First-principles data

Formula & Space group & Functional & Result \\
\hline
AgPdAs2O7 & C2 & r²SCAN & average partial charge on silver by Bader partitioning 0.84 e; average partial charge on palladium by Bader partitioning 1.40 e; average partial charge on arsenic by Bader partitioning 2.79 e; average partial charge on oxygen by Bader partitioning -1.12 e \\
Ge₄Mo₉W₃ & Pm & r²SCAN & average partial charge on tungsten by Bader partitioning 0.12 e; average partial charge on molybdenum by Bader partitioning 0.22 e; average partial charge on germanium by Bader partitioning -0.59 e \\
RbK3(O2)3 & R-3c & r²SCAN & average partial charge on rubidium by Bader partitioning 0.87 e; average partial charge on potassium by Bader partitioning 0.86 e; average partial charge on oxygen by Bader partitioning -0.57 e \\
Au₄In₂Y₃ & Amm2 & r²SCAN & average partial charge on yttrium by Bader partitioning 1.77 e; average partial charge on gold by Bader partitioning -1.36 e; average partial charge on indium by Bader partitioning 0.06 e \\
Cl₈Fe₂Na₃ & C2/m & r²SCAN+U+rVV10 & average partial charge on sodium by Bader partitioning 0.88 e; average partial charge on iron by Bader partitioning 1.51 e; average partial charge on chlorine by Bader partitioning -0.71 e \\
Mg₂Na₃O₆Sb & C2/m & r²SCAN & average partial charge on sodium by Bader partitioning 0.86 e; average partial charge on magnesium by Bader partitioning 1.75 e; average partial charge on antimony by Bader partitioning 2.96 e; average partial charge on oxygen by Bader partitioning -1.51 e \\
SrDy2CuO5 & Pnma & r²SCAN+U & average partial charge on strontium by Bader partitioning 1.61 e; average partial charge on dysprosium by Bader partitioning 2.14 e; average partial charge on copper by Bader partitioning 1.07 e; average partial charge on oxygen by Bader partitioning -1.39 e \\
CaIrZn11 & C2/m & r²SCAN & average partial charge on calcium by Bader partitioning 1.38 e; average partial charge on iridium by Bader partitioning -1.28 e; average partial charge on zinc by Bader partitioning -0.01 e \\